With LDA, we obtain for a neutral Al monovacancy (site 1 of 3) in Al7 Te10 (space group R32, No. 155) (supercell size: 34 atoms, chemical potential limit: Te-rich) (remark: doubtful: it includes the strain energy of another functional's geometry) a formation energy of 1.2 eV.

With PBEsol, we obtain for a neutral N monovacancy (site 2 of 6) in Al5 N6 Sc1 (space group Cm, No. 8) (pure-element reservoirs, 36-atom supercell) a formation energy of 4.4 eV.

Calculations on a neutral Ga antisite on the Zn site in ordered ZnGa0.5Al1.5O4 (space group R-3m, No. 166) (pure-element reservoirs, 28-atom supercell) with SevenNet-l3i5+D3(BJ) (machine-learned potential) yield a formation energy of 1.2 eV.

Calculations on a neutral Cu antisite on the Pt site in L1₁-ordered PtCu (supercell size: 32 atoms, chemical potential limit: Cu-rich) with PBEsol yield a formation energy of 0.0 eV.